compound; space group; case; theory; calculated energy band gap [eV]
trigonal Y2CuAl3(11-20); P3m1; 6.6 Å thick; hybrid DFT (HSE06); 0.0
Y2Ni8SiGe; Immm; -; DFT (PBEsol); 0.0